Simulation summary

According to r2SCAN, MoB₂C [R3̄m] has a ΔEf of 0.40 eV per atom.